Simulation summary

| crystal | symmetry | case | method | remark | result |
|---|---|---|---|---|---|
| Heusler TiFe2Sn | Fm-3m | neutral Sn-on-Ti antisite, 32-atom cell, from the pure elements | DFT (r2SCAN) | - | formation energy 2.83 eV |
| W2Ta | Fmmm, #69 | (010) slab, thickness t = 9.2 Å | DFT-PBE | - | density of states within about 0.2 eV of the Fermi level 0.726 states/eV per atom |
| Ni2Pt | P2/m, #10 | (001) slab, thickness t = 6.3 Å | DFT-PBEsol | - | work function 5.38 eV |
| Zr2GeSiO8 | I-4, #82 | hafnium at the zirconium position (Hf_Zr) (site 1 of 2), 1 of 4 replaced | DFT-PBE | doubtful | substitution energy -0.30 eV |